Computed values

| crystal | symmetry | system | functional | remark | result |
|---|---|---|---|---|---|
| Ca3GaAs3 | Pnma | electrons | r²SCAN + spin-orbit coupling | The undoped crystal's own electrons and holes change the coefficient by 10 μV/K or more up to 10¹⁸ per cm³ at 900 K, and the second set's often at heavier doping and lower temperature too. Those values hang on the gap, and on giving electrons and holes the same relaxation time. r2SCAN usually makes a gap too narrow. HSE06 gives these bands a gap of 0.95 eV | peak τ-scaled power factor σS²/τ at room temperature 9.9 ×10¹⁰ W/(m K² s); peak τ-scaled power factor σS²/τ at 600 K 22 ×10¹⁰ W/(m K² s); peak τ-scaled power factor σS²/τ at 900 K 34 ×10¹⁰ W/(m K² s) |
| Sn4GeTe5 | I4 | electrons | r²SCAN + spin-orbit coupling | The undoped crystal's own electrons and holes change the coefficient by 10 μV/K or more up to 10¹⁹ per cm³ at 600 K and up to 10²⁰ at 900 K, and the second set's often at heavier doping and lower temperature too. Those values, of which some even have their sign reversed, hang on the gap, and on giving electrons and holes the same relaxation time. r2SCAN usually makes a gap too narrow. HSE06 gives these bands a gap of 0.35 eV | peak τ-scaled power factor σS²/τ at room temperature 34 ×10¹⁰ W/(m K² s); peak τ-scaled power factor σS²/τ at 600 K 110 ×10¹⁰ W/(m K² s); peak τ-scaled power factor σS²/τ at 900 K 190 ×10¹⁰ W/(m K² s) |
| Ca4LaO(BO3)3 | Cm | hole-type charge carriers | HSE06 + spin-orbit coupling | - | peak τ-scaled power factor σS²/τ at room temperature 6.1 ×10¹⁰ W/(m K² s); peak τ-scaled power factor σS²/τ at 600 K 11 ×10¹⁰ W/(m K² s); peak τ-scaled power factor σS²/τ at 900 K 12 ×10¹⁰ W/(m K² s) |
| Sr2SiSe2S2 | P21/m | electrons as charge carriers | HSE06 + spin-orbit coupling | - | maximum PF/τ at room temperature with a Seebeck coefficient of at least 100 μV/K in magnitude 5.1 ×10¹⁰ W/(m K² s); maximum PF/τ at 600 K with a Seebeck coefficient of at least 100 μV/K in magnitude 15 ×10¹⁰ W/(m K² s) |
| CdGa4As4S | R3m | electrons as charge carriers | r²SCAN + spin-orbit coupling | - | maximum PF/τ at room temperature with a Seebeck coefficient of at least 100 μV/K in magnitude 0.95 ×10¹⁰ W/(m K² s); maximum PF/τ at 600 K with a Seebeck coefficient of at least 100 μV/K in magnitude 2.6 ×10¹⁰ W/(m K² s) |
| Ba2SeS | R-3m | electrons as charge carriers | HSE06 + spin-orbit coupling | - | peak τ-scaled power factor σS²/τ at room temperature 10 ×10¹⁰ W/(m K² s); peak τ-scaled power factor σS²/τ at 600 K 29 ×10¹⁰ W/(m K² s); peak τ-scaled power factor σS²/τ at 900 K 53 ×10¹⁰ W/(m K² s) |
| SiO2 | C2221 | electrons as charge carriers | r²SCAN + spin-orbit coupling | - | peak τ-scaled power factor σS²/τ at room temperature 3.1 ×10¹⁰ W/(m K² s); peak τ-scaled power factor σS²/τ at 600 K 8.6 ×10¹⁰ W/(m K² s); peak τ-scaled power factor σS²/τ at 900 K 16 ×10¹⁰ W/(m K² s) |
| Ga4Sb3As | I-42m | electrons | HSE06 + spin-orbit coupling | - | peak τ-scaled power factor σS²/τ at room temperature 5.7 ×10¹⁰ W/(m K² s); peak τ-scaled power factor σS²/τ at 600 K 25 ×10¹⁰ W/(m K² s); peak τ-scaled power factor σS²/τ at 900 K 57 ×10¹⁰ W/(m K² s) |